Formula, System, Theory, Remark, Result
amorphous phase of InGaZnO4 (3 K/ps quench), "Ga atom (bonded to 5 O; 2.83 Å from the defect) at interstitial H (charge -1; as a hydroxyl; nearest metals In at 2.3 Å, Ga at 2.5 Å, In at 2.5 Å, Ga at 2.8 Å and Zn at 3.0 Å)", HSE06 on r2SCAN geometries, "such values missed their lab check; a learned potential made the glass; metals trap two of the electrons, and in HSE06 such forms are almost never as stable as charge +1", ⁷¹Ga C_Q 27.3 MHz
amorphous Ga2O3, "Ga atom (neighbours O at 1.86, 1.89, 1.89, 1.97 and 2.04 Å; nearest metal Ga at 2.93 Å; 2.09 Å from the defect) at an O vacancy (charge +2; the missing O was bonded to 3 Ga; nearest metals Ga at 2.1 Å, Ga at 2.1 Å, Ga at 2.3 Å, Ga at 2.7 Å and Ga at 3.1 Å)", r2SCAN, such values missed their lab check; a learned potential made the glass, ⁷¹Ga C_Q -14.1 MHz; EFG tensor asymmetry 0.75
a-Ga-Zn-O (cation ratio Ga:Zn = 5:1), "Ga atom (bonded to 4 O; 3.39 Å from the defect) at interstitial H (charge -1; as H on metal; nearest metals Ga at 1.7 Å, Ga at 2.0 Å, Ga at 2.5 Å, Zn at 2.9 Å and Ga at 3.1 Å)", HSE06 on r2SCAN geometries, such values missed their lab check; a learned potential made the glass; usually not the lowest form at this charge, ⁷¹Ga C_Q -16.6 MHz
amorphous In-Ga-Zn oxide (In:Ga:Zn = 1:1:4), "Ga atom (bonded to 4 O; 3.46 Å from the defect) at interstitial H (charge -1; as H on metal; nearest metals Ga at 1.6 Å, In at 2.2 Å, Zn at 2.5 Å, In at 3.4 Å and Ga at 3.5 Å)", HSE06 on r2SCAN geometries, such values missed their lab check; a learned potential made the glass; usually not the lowest form at this charge; includes a lasting rearrangement of the glass, ⁷¹Ga C_Q 13.4 MHz